Simulation summary

TlBiO3 (Pnma) by rev-vdW-DF2 -> magnetic moment per atom 0.0 μB/atom
CsCl-type iron monosilicide, dilute Ti impurity by DFT-r2SCAN -> solution energy of Ti relative to its pure element -1.45 eV, dissolution energy of titanium at saturation 0.13 eV, Ti-induced volume change per dopant atom 4.2 Å3